Simulation summary

With vdW-DF2, we obtain for O3 on the bare TiC(100) surface (adsorbed without dissociation, 0.82/nm²) (remark: at best metastable, as a reacted form is lower in r2SCAN+rVV10) a shortest O(adsorbate)-Ti(surface) bond length of 1.95 Å.